First-principles data

crystal & case & theory & mean surface-adsorbate O-Zr bond length [angstrom] & average Bader charge on each molecule's largest adsorbed fragment [e] & Δμ$_{z}$ of the cell relative to the uninhibited surface, with z along the outward normal and positive meaning positive end outward [e Å] \\
\hline
hydroxylated monoclinic ZrO2(-111), with 4.5 bridging OH per nm² & inhibitor layer of acetylacetone (enol) (bound by Hacac + OH* → C5H7O2* + H2O), 1.33 nm² cell, 0.8 molecules per nm² & r2SCAN+rVV10 & 2.21 & -0.75 & 0.37 \\